First-principles data

According to detailed balance with unit sticking on rev-vdW-DF2, SiH3N(CH3)2/C49-TiSi2(021) (Si-terminated, a < c < b) (remark: this method missed its lab check on binding energies; the surface itself rearranges) has a log10 of the desorption rate constant in s⁻¹ (200 °C) of 5.8, a log10 of the desorption rate constant in s⁻¹ (300 °C) of 8.1 and a log10 of the desorption rate constant in s⁻¹ (400 °C) of 9.7.

According to detailed balance with unit sticking on optB88-vdW//rev-vdW-DF2, AlBr3 adsorbed on Al-terminated Al3Ta(110) (remark: the same calculation in rev-vdW-DF2 missed its lab check on binding energies) has a log10 of the desorption rate constant in s⁻¹ (200 °C) of -7.9, a log10 of the desorption rate constant in s⁻¹ (300 °C) of -3.6 and a log10 of the desorption rate constant in s⁻¹ (400 °C) of -0.7.

According to detailed balance with unit sticking on optB88-vdW//rev-vdW-DF2, chd adsorbed on W(110) (chd: 1,3-cyclohexadiene) (remark: the same calculation in rev-vdW-DF2 missed its lab check on binding energies) has a log10 of the desorption rate constant in s⁻¹ (200 °C) of -8.5, a log10 of the desorption rate constant in s⁻¹ (300 °C) of -3.9 and a log10 of the desorption rate constant in s⁻¹ (400 °C) of -0.6.

At the detailed balance with unit sticking on optB88-vdW//rev-vdW-DF2 level, MeCpH adsorbed on Sc/Si-terminated ScSi(010) (axes c < a < b) (MeCpH: 1-methylcyclopentadiene) (remark: the same calculation in rev-vdW-DF2 missed its lab check on binding energies) shows a log10 of the desorption rate constant in s⁻¹ (200 °C) of 1.5, a log10 of the desorption rate constant in s⁻¹ (300 °C) of 4.4 and a log10 of the desorption rate constant in s⁻¹ (400 °C) of 6.4.

According to detailed balance with unit sticking on r2SCAN+rVV10//rev-vdW-DF2, SiH2I2 adsorbed on Si-terminated TiSi(210) (axes b < c < a) (remark: the same calculation in rev-vdW-DF2 missed its lab check on binding energies; some starts fell apart, so it may be short-lived) has a log10 of the desorption rate constant in s⁻¹ (200 °C) of -4.1, a log10 of the desorption rate constant in s⁻¹ (300 °C) of -0.5 and a log10 of the desorption rate constant in s⁻¹ (400 °C) of 2.1.

At the detailed balance with unit sticking on rev-vdW-DF2 level, SiCl4(ads) on Rh(111) (remark: this method missed its lab check on binding energies) shows a log10 of the desorption rate constant in s⁻¹ (200 °C) of 10.3, a log10 of the desorption rate constant in s⁻¹ (300 °C) of 11.2 and a log10 of the desorption rate constant in s⁻¹ (400 °C) of 11.7.

According to detailed balance with unit sticking on r2SCAN+rVV10//rev-vdW-DF2, Ir(cod)Cp adsorbed on Ir(111) (cod: 1,5-cyclooctadiene) (remark: the same calculation in rev-vdW-DF2 missed its lab check on binding energies) has a log10 of the desorption rate constant in s⁻¹ (200 °C) of 1.3, a log10 of the desorption rate constant in s⁻¹ (300 °C) of 4.2 and a log10 of the desorption rate constant in s⁻¹ (400 °C) of 6.2.

At the detailed balance with unit sticking on RPBE//rev-vdW-DF2 level, NH3 adsorbed on Si-terminated NbSi2(10-12) (remark: the same calculation in rev-vdW-DF2 missed its lab check on binding energies) shows a log10 of the desorption rate constant in s⁻¹ (200 °C) of 12.0, a log10 of the desorption rate constant in s⁻¹ (300 °C) of 12.6 and a log10 of the desorption rate constant in s⁻¹ (400 °C) of 13.0.